Simulation summary

Measurements on TlCl (Pm-3m) find a formation enthalpy of -204 kJ/mol, or -1.06 eV/atom (CsCl type). Within r²SCANh, TlCl (space group Pm-3m, #221) is found to have a ΔHf of -1.18 eV per atom.
Bi3Cd2Na3 (space group Cmcm, #63) was studied in r²SCAN+rVV10, where its ΔHf equals -0.29 eV per atom.
Within DFT (PBE), Th2UTe6 (space group Immm) is found to have a ΔHf of -0.89 eV per atom.
Within DFT (PBE), RbGd2F7 (space group Aem2) is found to have a ΔHf of -3.73 eV per atom.